Calculated properties

At the DFT-r2SCAN level, Y3RhIr2ZnIn2 (space group Amm2, #38) (remark: metallic, and in good metals electrons carry most of the heat) shows a Pugh's ratio B/G of 3.14, a longitudinal sound velocity of 4.15 km s⁻¹, a speed of sound (transverse waves) of 1.96 km s⁻¹, an average speed of sound of 2.21 km s⁻¹, a characteristic Debye temperature Θ of 240 K and a lower limit of lattice thermal conductivity of 0.60 W/(m·K).
According to r²SCAN+rVV10, Cd2SeS (space group P3m1, #156) has a Pugh's ratio B/G of 3.90, a longitudinal sound velocity of 3.86 km s⁻¹, a speed of sound (transverse waves) of 1.69 km s⁻¹, an average speed of sound of 1.90 km s⁻¹, a characteristic Debye temperature Θ of 190 K and a lower limit of lattice thermal conductivity of 0.45 W/(m·K).